| Crystal | Space group | System | Functional | Result |
|---|---|---|---|---|
| BaCaHfTiO6 | No. 82 | 10 GPa | WC | computed minimum direct energy gap 3.009 eV |
| Ba2TiTaO6 | No. 123 | +1% (001) biaxial strain | DFT-PBE | lattice parameter a 4.120 Å; c 8.128 Å; volumetric mass density 7.215 g/cm³; mean nearest-neighbor separation 2.196 Å; minimum first-shell coordination distance d_min of Ta 2.008 Å; longest Ta–neighbour distance in the first coordination sphere 2.060 Å |